First-principles data

oxygen vacancy in amorphous InGaZnO4 (cooling rate 270 K/ps) (mean over samples, Fermi level at the conduction band minimum, against ½O2) was studied in HSE06 (relaxed in HSE06) (remark: a learned potential made the glass; not checked against measurements), where its E_form,min + E_mig (long-range), charge +2 equals 3.65 eV.